We ran r2SCAN on r2SCAN+rVV10 geometries on a Cl atom (bonded to Ga of the surface) of reacted BCl3 (split into BCl2 (on O and Zn) and Cl (on Ga)) on bare amorphous InGaZnO4 (coverage 0.86 per nm²) (remark: one small patch, and a learned potential made the glass; other products may be lower) and found that its ground-state q_Bader(Cl) is -0.57 e, its Bader charge on Cl in the core-hole state, including the charge of the hole is 0.12 e and its core-hole-induced increase in the adsorbate's Bader electron count (overestimates CT) is 0.27.